Task: estimate the LDA+U result for SrMn2Cl6 in P-31m.
Answer: net magnetic moment μ 1.11 μB/atom